Simulation summary

Formula	Space group	Case	Method	Remark	Result
As-dimer-terminated GaAs(100)-(2×2) with one H per dimer	-	etch step *Ga + *AsH + HF(g) + H2O(g) → *Ga-F + *AsH-H + H2O(g) (HF splitting its H-F bond over Ga and AsH, with H2O as the proton's relay), 1.28 nm² surface cell	transition-state theory on rev-vdW-DF2//r2SCAN+rVV10	not checked against measurements	log10 of the rate constant of crossing the barrier in s⁻¹ (from the adsorbed state, 25 °C) -3.2; log10 of the rate constant of crossing the barrier in s⁻¹ (from the adsorbed state, 250 °C) 3.0; log10 of the rate constant of crossing the barrier in s⁻¹ (from the adsorbed state, 600 °C) 6.2
bare Ag(111) surface	-	ordered monolayer of the carboxylic acid C12H24O2 (R-COOH → RCOO* + ½ H2, R = undecyl), molecular coverage 4.63 nm⁻², 1 per periodic cell	BEEF-vdW on rev-vdW-DF2 geometries	this kind of calculation missed its lab check; such changes were mostly too negative	change in work function on coating -0.28 eV
gaseous GeMe2(iPr)	-	name: isopropyldimethylgermanium	binary-encounter-Bethe (BEB) theory on G0W0 levels//ωB97X-D3(BJ)	not checked against measurements	total electron-impact ionization cross section at 50 eV 19.1 Å²; total electron-impact ionization cross section at 70 eV 19.8 Å²; total electron-impact ionization cross section at 100 eV 18.8 Å²; total electron-impact ionization cross section at 200 eV 14.4 Å²; total electron-impact ionization cross section at 500 eV 8.24 Å²; total electron-impact ionization cross section at 1000 eV 4.94 Å²
Ge(111):H (1 H per top Ge)	-	etch step (*Ge)GeF3 + HF(g) + NH3(g) → *GeH + GeF4(g) + NH3(g) (HF breaking the last Ge-Ge back bond, with NH3 as the proton's relay; once the site has reacted with 2 HF), 1.25 nm² surface cell	r2SCAN+rVV10	its k-points omit Γ, so the gap may be too wide; may include the relief of strain in an etched pit	highest occupied level of the slab (after the step, with any gaseous product gone, relative to vacuum) -4.70 eV; lowest unoccupied level of the slab (after the step, with any gaseous product gone, relative to vacuum) -3.14 eV
Ru(CH2C(CH)CH2)* → Ru* + CH2C(CH)CH2* over the Al/Ru-terminated RuAl (110) surface	-	-	harmonic transition-state theory on rev-vdW-DF2	this method missed its lab check on barriers; the barrier may be far too high, as the path may not begin at the reactant's lowest pose	log10 of the forward rate constant in s⁻¹ (200 °C) 1.8; log10 of the forward rate constant in s⁻¹ (300 °C) 3.7; log10 of the forward rate constant in s⁻¹ (400 °C) 5.1; log10 of the backward rate constant in s⁻¹ (300 °C, per site at unit coverages) 8.5
α-quartz SiO2	P3221	C on O's site next to F on O's site, net spin 1 μB at charge +2 and 0 μB at charge +1, in a metastable form at charge +1	HSE	one charge is never the lowest (negative U); the pair isn't bound at some charges; such energies were too low in their lab check	vertical emission energy if radiative (electron capture at charge +2) 2.77 eV; vertical photoionization energy (electron release from charge +1) 7.39 eV; vertical emission energy if radiative (hole capture at charge +1) 0.43 eV; vertical photoionization energy (hole release from charge +2) 5.05 eV
ZrHfO4	Pc	Ti_Hf-La_Zr, ordered alloy, lowest-energy configuration for each charge state	DD-r2SCAN	not checked against measurements	lowest principal value of the elastic dipole (positive if it expands the crystal) (charge -1, Fermi level at the valence band top) 10.2 eV; middle principal value of the elastic dipole (positive if it expands the crystal) (charge -1, Fermi level at the valence band top) 13.0 eV; highest principal value of the elastic dipole (positive if it expands the crystal) (charge -1, Fermi level at the valence band top) 19.1 eV
InP	F-43m	Al on In's site at the P core of the 90° Shockley partial, Burgers vector 1/6⟨112⟩, line along ⟨110⟩, glide plane (111), core structure: glide set, with the double-period reconstruction, one defect per 16.7 Å of line	r²SCAN	-	distance from Al to its nearest atom (in the bulk, charge 0) 2.40 Å; Löwdin charge of Al (in the bulk, charge 0) 0.41 e; relaxation volume (in the bulk, charge 0) -12.1 Å³
fluorinated (111) facet of bixbyite Y2O3 carrying 3.1 F per square nanometre	-	reaction Y* + 3 F* + CO(g) → Y vacancy + YF3(CO)(g) at a top Y atom (originally bonded to 3 O and 3 F), 1.94 nm² surface cell	HSE06-D3(BJ)//r2SCAN+rVV10	not checked against measurements	overall reaction energy per atom removed 8.03 eV
β-Ga2O3:Ce (C2/m, [Ce] = 6.3×10²⁰ cm⁻³, on 1.67% of Ga sites)	-	uncharged dopants in a regular array, each next to 6 oxygen atoms, r2SCAN lattice as before doping, SOC ignored	r²SCAN	not checked against measurements; dopant states pin the Fermi level, so the carrier count is an estimate	share of the conduction band edge on Ce 0.3 %; spin splitting of the conduction band edge (minority minus majority) 0.002 eV
Al3Ni2	P-3m1	Ga_Ni defect, chemical-potential range limited by precipitation of the pure elements or by vacancies forming spontaneously, without other compounds as competing phases	RPBE on r2SCAN geometries	not checked against measurements	solution energy (Ni-rich, Ga from bulk Ga) 1.57 eV; solution energy (Al-rich, Ga from bulk Ga) 0.08 eV
amorphous Ga-Zn oxide (Ga:Zn = 1:1)	-	O atom (bonded to 2 Ga and 1 Zn; 3.88 Å from the defect) at an O vacancy holding one H (charge -1; as H on metal; the missing O was bonded to 1 Ga and 3 Zn; nearest metals Zn at 1.7 Å, Zn at 1.9 Å, Ga at 2.2 Å, Zn at 2.6 Å and Ga at 3.2 Å)	r²SCAN	such values missed their lab check; a learned potential made the glass; metals trap two of the electrons	quadrupole coupling C_Q of ¹⁷O -3.91 MHz; field-gradient asymmetry η 0.79